r2SCAN on HSE06 geometries gives the Al–Sc complex (Al_Hf–Sc_Hf) in ordered Hf₀.₅Zr₀.₅O₂ (Pc, monoclinic) (polar orthorhombic phase, Hf and Zr in alternate (001) planes, charge -1, spin 1/2, about C1 symmetry, nucleus: Al with 6 O at 1.91 to 2.01 Å, part of the defect, 1.91 Å from the atom with the most spin) (remark: this charge is never the stable one; the isotropic part lacks core polarization) an isotropic ²⁷Al HFCC of -27.9 MHz and a ²⁷Al anisotropic hyperfine constant b (A∥ = a + 2b) of 0.89 MHz.

DD-PBE0 on HSE06 geometries gives the Ti–Y complex (Ti_Al–Y_Al) in AlN (charge -1, spin 1, about Cs symmetry, nucleus: Al with 4 N at 1.89 to 1.92 Å, 2.85 Å from the atom with the most spin) (remark: the isotropic part lacks core polarization) an isotropic ²⁷Al HFCC of 2.59 MHz and a ²⁷Al anisotropic hyperfine constant b (A∥ = a + 2b) of 0.54 MHz.

HSE gives the Al–F complex (Al_Zr–F_O) in m-O₂Zr (charge +1, spin 1/2, on the O site with 3 Zr at a mean 2.09 Å, about C1 symmetry, nucleus: Al with 5 O at 1.85 to 1.98 Å, part of the defect, 2.93 Å from the atom with the most spin) (remark: a lower, rearranged state exists; the isotropic part lacks core polarization) an isotropic ²⁷Al HFCC of -5.36 MHz and a ²⁷Al anisotropic hyperfine constant b (A∥ = a + 2b) of 0.46 MHz.

PBEsol on HSE06 geometries predicts that a Ta interstitial in alpha-Al₂O₃ (charge +2, spin 1/2, about Ci symmetry, nucleus: Al with 6 O at 1.80 to 2.00 Å, 2.91 Å from the atom with the most spin, mean of 2 alike) (remark: this charge is never the stable one; the isotropic part lacks core polarization) has an isotropic ²⁷Al HFCC of 15.9 MHz and a ²⁷Al anisotropic hyperfine constant b (A∥ = a + 2b) of 0.73 MHz.

r2SCAN on HSE06 geometries gives the Al–N complex (Al_Ge–N_Ge) in Ge (at the measured lattice, charge -1, spin 1/2, about Cs symmetry, nucleus: Al with 1 N at 1.90 Å and 3 Ge at 2.49 to 2.54 Å, part of the defect, 3.61 Å from the atom with the most spin) (remark: this charge is never the stable one; the isotropic part lacks core polarization) an isotropic ²⁷Al HFCC of -5.04 MHz and a ²⁷Al anisotropic hyperfine constant b (A∥ = a + 2b) of 0.77 MHz.

HSE predicts that Al on Ge's site next to Al on Ge's site in rutile GeO2 (P42/mnm) (charge 0, spin 1, about Cs symmetry, nucleus: Al with 6 O at 1.85 to 2.02 Å, part of the defect, 2.02 Å from the atom with the most spin) (remark: the isotropic part lacks core polarization) has an isotropic ²⁷Al HFCC of -6.85 MHz and a ²⁷Al anisotropic hyperfine constant b (A∥ = a + 2b) of 0.51 MHz.

PBEsol on HSE06 geometries predicts that Al on C's site next to B on C's site in C (Fd-3m) (charge +1, spin 1/2, about Cs symmetry, nucleus: Al with 3 C at 1.80 to 1.84 Å and 1 B at 1.92 Å, part of the defect, 1.84 Å from the atom with the most spin) (remark: probably depends on the cell's size; the isotropic part lacks core polarization) has an isotropic ²⁷Al HFCC of -18.7 MHz and a ²⁷Al anisotropic hyperfine constant b (A∥ = a + 2b) of 14.0 MHz.

DD-PBE0 on HSE06 geometries gives the Al–Be complex (Al_B–Be_B) in h-BN (at the measured lattice, charge +1, spin 1, about C1 symmetry, nucleus: Al with 4 N at 1.77 to 2.01 Å, part of the defect, 1.79 Å from the atom with the most spin) (remark: the isotropic part lacks core polarization) an isotropic ²⁷Al HFCC of -23.6 MHz and a ²⁷Al anisotropic hyperfine constant b (A∥ = a + 2b) of 1.96 MHz.